Formula, Space group, System, Functional, Net moment [μB per atom]
Dy2BiO2, I4/mmm, at 2.5 GPa, HSE06 hybrid DFT, 2.04